beta-Si3N4 [P63/m], B on Si's site next to a vacancy of N, charge -1, spin 1/2, on the N site with 3 Si at a mean 1.73 Å, about Cs symmetry, nucleus: N with 3 Si at 1.71 to 1.80 Å, 1.8 Å from the atom with the most spin, mean of 2 alike by HSE (remark: this charge is never the stable one) → principal ¹⁴N hyperfine value (smallest in size) 21.3 MHz, principal ¹⁴N hyperfine value (middle in size) 21.6 MHz, principal ¹⁴N hyperfine value (largest in size) 25.5 MHz, core-polarization part of the isotropic ¹⁴N hyperfine coupling -0.79 MHz